Simulation summary

| Crystal | Case | Theory | Remark | Energy required to break up into separate 3- and 2-atom clusters on the surface [eV] |
|---|---|---|---|---|
| Fe_5 on bare wz-ZnO(10-10) | lowest-energy isomer identified, without surface reaction | r²SCAN+rVV10 | this method missed its lab check; rests on an intact structure that is metastable against reacting with the surface | 1.73 |
| a 5-atom Cu cluster on Si(111), with one H on each top Si atom | lowest form found, unreacted with the surface | rev-vdW-DF2 | the same calculation in r2SCAN+rVV10 missed its lab check; includes a change of depth between the clusters; a larger cell may hold a lower, longer shape; rests on an intact structure that is metastable against reacting with the surface | 1.52 |
| a 5-atom Ni cluster on θ-TaN(0001), with a full layer of NH in the places of the next N | lowest form found, unreacted with the surface | r²SCAN+rVV10 | this method missed its lab check; a lower flat form between the capping groups may have been missed; a much lower form may have been missed; rests on an intact structure that is metastable against reacting with the surface; the program warned about an electronic state; the slab's magnetism may be an artefact; a cluster changed between flat and heaped in this method; the flat form may be barely stable, or a saddle; an idealized termination | 0.11 |